HSE06 gives a Si dopant on a Hf site neighboring a Hf vacancy in m-hafnium(IV) oxide (charge -3, spin 1/2, about C1 symmetry, nucleus: Hf with 7 O at 2.04 to 2.27 Å, 4.28 Å from the atom with the most spin) a Voronoi spin population of the atom of 0.001 electrons and a d-projected spin magnetization within the atom's PAW sphere of 0.001 electrons.
HSE06 predicts that an As dopant on a Si site neighboring interstitial O in 4H-carborundum (4H polytype, charge 0, spin 1/2, on the quasi-cubic site of Si, about C1 symmetry, nucleus: Si with 4 C at 1.88 to 1.89 Å, 2.73 Å from the atom with the most spin) (remark: this charge is never the stable one; probably depends on the cell's size) has a Voronoi spin population of the atom of 0.055 electrons, a s contribution to the site's PAW-sphere spin magnetisation of 0.003 electrons, a Np↑ − Np↓ in the atom's PAW sphere of 0.005 electrons and a d-projected spin magnetization within the atom's PAW sphere of 0.011 electrons.
DD-PBE0 on HSE06 geometries predicts that a vacancy of O next to a vacancy of Si in Si2N2O [Cmc21] (charge 0, spin 1, about C1 symmetry, nucleus: Si with 1 O at 1.64 Å and 3 N at 1.71 to 1.74 Å, 4.55 Å from the atom with the most spin) (remark: the ground state is unsure) has a Voronoi spin population of the atom of 0.014 electrons.
DD-PBE0 on HSE06 geometries predicts that Fe on Ga's site next to a vacancy of N in wurtzite GaN [P63mc] (charge +2, spin 2, about Cs symmetry, nucleus: Ga with 4 N at 1.94 to 1.96 Å, 3.2 Å from the atom with the most spin, mean of 2 alike) has a Voronoi spin population of the atom of 0.011 electrons.
PBEsol on HSE06 geometries predicts that an Al dopant on a Si site neighboring a N vacancy in beta-trisilicon tetranitride (charge -1, spin 1/2, on the N site with 3 Si at a mean 1.73 Å, about Cs symmetry, nucleus: Si with 3 N at 1.76 to 1.78 Å, with the most spin) has a Voronoi spin population of the atom of 0.279 electrons.
PBEsol on HSE06 geometries predicts that a Cu dopant on a Si site in zinc-blende Si0.5Ge0.5 [No. 216] (an ordered alloy, charge 0, spin 1/2, about Cs symmetry, nucleus: Si with 4 Ge at 2.40 to 2.41 Å, 2.4 Å from the atom with the most spin) (remark: not the lowest state that a search found; not HSE06's ground state; probably depends on the cell's size; a mean over unlike nuclei or directions; sensitive to the k-mesh) has a Voronoi spin population of the atom of 0.031 electrons.
r2SCAN on HSE06 geometries predicts that a P dopant on a Si site neighboring an O vacancy in quartz (silicon(IV) oxide) [No. 154] (charge 0, spin 1/2, about C1 symmetry, nucleus: P with 3 O at 1.60 to 1.64 Å, part of the defect, 2.62 Å from the atom with the most spin) has a Voronoi spin population of the atom of 0.284 electrons.
PBEsol on HSE06 geometries predicts that B on Si's site next to a vacancy of Si in diamond cubic Si [Fd-3m] (charge -1, spin 1, about C3v symmetry, nucleus: Si with 4 Si at 2.36 to 2.37 Å, 2.37 Å from the atom with the most spin, mean of 6 alike) has a Voronoi spin population of the atom of 0.047 electrons.
HSE06 predicts that a P dopant on an O site in magnesium monoxide (charge +2, spin 1/2, about C2 symmetry, nucleus: P with 1 O at 1.74 Å and 4 Mg at 2.24 to 2.41 Å, part of the defect and with the most spin) (remark: this charge is never the stable one) has a Voronoi spin population of the atom of 0.574 electrons, a s contribution to the site's PAW-sphere spin magnetisation of 0.011 electrons, a Np↑ − Np↓ in the atom's PAW sphere of 0.381 electrons and a d-projected spin magnetization within the atom's PAW sphere of 0.007 electrons.
r2SCAN on HSE06 geometries gives F on a lattice site in diamond (carbon) (charge -2, spin 1/2, about Cs symmetry, nucleus: C with 3 C at 1.45 to 1.46 Å, 2.95 Å from the atom with the most spin, mean of 2 alike) a Voronoi spin population of the atom of 0.089 electrons.